We ran PET-MAD-S 1.6 (machine-learned potential) on cubic YZn3 [Pm-3m] (remark: without LO-TO splitting) and found that its highest-frequency Γ mode without LO–TO splitting is 189 1/cm.